{"compound": "thermal ALD cycle MoCl4 / purge / B2H6 / purge for Mo on Mo(110)", "system": "doses: 10 Pa for 2 s then 100 Pa for 10 s, with 5 s purges", "method": "a mean-field microkinetic model on RPBE//rev-vdW-DF2 (worse than guessing on published processes)", "remark": "this model missed its lab check; self-limited growth", "net Mo deposition per ALD cycle at 200 °C [atoms/nm²]": 18, "net Mo deposition per ALD cycle at 300 °C [atoms/nm²]": 18, "net Mo deposition per ALD cycle at 400 °C [atoms/nm²]": 17}